Calculated properties

At the HSE06 level, a (11-20)-cut slab of Gd2O3 (gadolinium oxide) (approx. thickness 7 Å, La instead of the outermost Gd) shows an E_vac − E_VBM of 4.5 eV.
According to r²SCAN+rVV10, the (110) face of V2Cr2GaSe8 (vanadium chromium gallium selenide) [Imm2] (10.1 Å slab) has an E_vac − E_VBM of 5.4 eV.
According to HSE06, the (010) face of InGaAl3As5 (indium gallium aluminum arsenide) [Cm] (8.1 Å slab) has an E_vac − E_VBM of 5.7 eV.
At the OFR2 level, the (001) surface of ZnTa2O6 [P42/mnm] (18.3 Å film) shows an E_vac − E_VBM of 7.0 eV.